Computed values

Crystal	Space group	Case	Method	Remark	Result	lab value
NbWSe4	P-6m2	neutral Se interstitial, 54-atom cell, from the pure elements	optB88-vdW	doubtful: it includes the strain energy of another functional's geometry	E_form 2.8 eV	-
orthorhombic As1 Ga1 In1 P1	Pmn2₁, #31	-	PET-MAD-S 1.6 (machine-learned potential)	-	highest Γ-point phonon frequency of the simulation cell 341.4 cm-1	-
rhombohedral Nb1 O3 Sr1	R3̄m, #166	-	DFT (r2SCAN)	-	lattice parameter a 5.709 Å; c-axis length 6.994 Å; volumetric mass density 5.767 g/cm³; mean nearest-neighbor separation 2.186 Å; mean separation ⟨d⟩ between niobium and its 6 closest neighbors 2.019 Å	-
tetragonal Nb1 Ta1 Te8	P422, #89	neutral Ta antisite on the Nb site, 40-atom host supercell, chemical potentials taken from the elemental phases	PET-OMAD-S (machine-learned potential)	-	E_form 0.4 eV	-
monoclinic Ge3 Si4 Sn3	Cm, #8	neutral Sn vacancy (next to 4 Ge), 30-atom host supercell, chemical potentials taken from the elemental phases	rev-vdW-DF2	doubtful: it includes the strain energy of another functional's geometry	E_form 0.5 eV	-
K4BePAs	R3m	-	PET-MAD-S 1.6 (machine-learned potential)	-	elastic constant C44 4.41 GPa; Poisson's ratio (Hill) 0.316; polycrystalline longitudinal sound velocity 3.910 km/s; isotropic aggregate VS 2.028 km/s; Debye temperature derived from elastic moduli 210.9 K	-
tetragonal Ca1 O6 Sr1 Ti1 Zr1	I4̄, #82	-	rigid-ion Morse (force field)	-	average volume per atom 13 Å³/atom	-
orthorhombic Si2 Ti1 Zr1	Pmn2₁, #31	-	PET-OMat-S (machine-learned potential)	-	formation energy per atom -0.8 eV/atom	-
orthorhombic N2 O1 Ti2(010) surface	Cmc2₁, #36	film thickness 6.1 Å	PBEsol+U	-	ionization potential (IP) 4.5 eV	-
TiMo	-	(001) film, about 10 Å thick ({211} on the underlying cubic axes)	PW91	-	work function Φ 3.5 eV	-
hexagonal TaSi₂(0001) surface	-	film thickness 8.7 Å	DFT (PBEsol)	-	work function Φ 4.2 eV	TaSi2 (P6222): work function 4.71 eV (298 K)
triclinic As3 Ga6 N1 P1 Sb1	P1, #1	As-site Si (site 3 of 3), on 1 of 12 sublattice sites	DFT (PBE)	-	substitutional energy 1.1 eV	-
Li2ZnCdP2	P-4m2	Sn substituting for P, 25% Sn	PBE+D3	-	calculated largest spacing between adjacent energy levels near the Fermi level 0.394 eV; calculated HOMO-LUMO energy gap ΔEHL 0.000 eV	-
rutile IrO₂	-	O-site P, on 1 of 16 sublattice sites	DFT (PBE)	-	lattice parameter a 4.609 Å; c-axis length 3.226 Å; mean dopant-site bond length (CN = 3) 2.129 Å; relative change in mean atomic volume 4.167 %	-
Cd1 O1	-	(110)-oriented slab, approx. thickness 9 Å, Cu instead of the outermost Cd	DFT (PBEsol)	-	mean nearest-neighbor separation 2.012 Å; vertical height h between the lowest and highest atoms 6.426 Å; first-neighbor distance from a substitutional site to the film's host atoms 1.869 Å	-
tetragonal ZrO₂	-	neutral O vacancy, 24-site supercell, μ_Zr at the Zr-rich limit	DFT (PBEsol)	-	E_form 0.7 eV	-
Ta2NbGe3Si3	C2	(001) surface, 20.0 Å film	PET-OMat-S (machine-learned potential)	-	γ_surf 1.7 J/m2	-
ScCu2InO4	P-3m1	-	hybrid DFT (HSE06)	-	calculated direct band gap 3.251 eV	-
monoclinic Ge1 N4 Si1 Sn1	P2₁/m, #11	Ge-site B, with 16.7% boron	DFT (PBE)	doubtful: the moment doesn't fit the electron count, so bands are partly filled on this k-mesh	net spin magnetic moment per cell 0.884 Bohr magnetons; maximum local spin moment 0.231 Bohr magnetons	-
S1 Se1 Sn1	-	Se-site As in a sheet, with 8.33% arsenic	DFT (PBE)	-	vertical height h between the lowest and highest atoms 3.217 Å; mean dopant-site bond length (CN = 3) 2.728 Å; relative variation of the area per atom -0.669 %	-
trigonal Hg1 S1 Te1 Zn1(112̄0) surface	P3m1, #156	film thickness 6.5 Å	DFT (r2SCAN)	-	mean nearest-neighbor separation 2.407 Å; distance between the top and bottom atomic planes of the slab 4.672 Å; separation of the closest pair of atoms 2.241 Å	-
aurostibite (AuSb₂)	-	(001) surface, film thickness 6.8 Å	DFT (PBEsol)	doubtful: it includes the strain energy of another functional's geometry	γ_surf 0.7 J/m2	-
tetragonal Si1 V3	P4₂/mmc, #131	vanadium-site Ta (next to 4 Si and 10 V), 4.17% Ta-doped, under +1.5% (001) epitaxial strain	DFT (PBEsol)	doubtful: the average over energy may be far from the value at the Fermi level itself, and can even change the other way	average DOS within approximately ±0.4 eV of the Fermi level 1.119 states/eV per atom	-
B6P	R-3m	S substituting for P, 1 in 4	DFT (r2SCAN)	-	lattice parameter a 5.964 Å; c-axis length 11.99 Å; mean dopant-site bond length (CN = 3) 1.882 Å; relative change in mean atomic volume 0.879 %	-